Simulation summary

FeZrAs (#139) by r2SCAN => EFG Vzz (Zr) -4.37 ×10²¹ V/m², Zr quadrupolar asymmetry parameter ηQ 0.00, magnitude of CQ(Zr) 18.6 MHz, frequency of the uppermost Zr NQR line 5.58 MHz, EFG Vzz (Fe) -2.58 ×10²¹ V/m², Fe quadrupolar asymmetry parameter ηQ 0.21